First-principles data

r²SCAN+rVV10 run on trigonal H4S5Sr3 (P-3m1) finished: E_form = -1.3 eV atom⁻¹
DFT-r2SCAN run on monoclinic Mg5Zn intermetallic (Cm) finished: E_form = 0.0 eV atom⁻¹
r²SCAN+rVV10 run on C6H10BF4N3O2 (P21) finished: E_form = -0.9 eV atom⁻¹
r²SCAN+rVV10 run on Tl2HfBr5Cl (I4mm) finished: E_form = -1.4 eV atom⁻¹
DFT-r2SCAN run on tetragonal AsKLi2S4 (I-42m) finished: E_form = -1.0 eV atom⁻¹
DFT-r2SCAN run on Sc5Pd6Cu (Immm) finished: E_form = -0.8 eV atom⁻¹
DFT-r2SCAN run on NiSnP (P21/c) finished: E_form = -0.3 eV atom⁻¹
DFT-r2SCAN run on triclinic Ac2CrO8Te (P-1) finished: E_form = -2.5 eV atom⁻¹
DFT-r2SCAN run on monoclinic Ba2Pd6InGe (barium palladium indium germanide) (C2/m) finished: E_form = -0.6 eV atom⁻¹
r²SCAN+rVV10 run on orthorhombic Ca2MgBiSb (calcium magnesium bismuth antimonide) (Cmc21) finished: E_form = -1.0 eV atom⁻¹
r²SCAN+rVV10 run on Ba6Sn2OS (Fm-3m) finished: E_form = -1.5 eV atom⁻¹
DFT-r2SCAN run on Sc2RhGa8 (P4/mmm) finished: E_form = -0.6 eV atom⁻¹
r²SCAN+rVV10 run on tetragonal CsTl2CuBr5 (cesium thallium copper bromide) (I4/mcm) finished: E_form = -1.0 eV atom⁻¹
DFT-r2SCAN run on trigonal Al2C3N3Ti8 (P-3m1) finished: E_form = -1.3 eV atom⁻¹
r²SCAN+rVV10 run on trigonal La3P2Te (P-3m1) finished: E_form = -1.9 eV atom⁻¹
DFT-r2SCAN run on rhombohedral La4PdAgAu2 intermetallic (R-3m) finished: E_form = -0.7 eV atom⁻¹